Compound  Symmetry  Method  B0 [GPa]
HfTi2AlB  #123  BEEF-vdW  130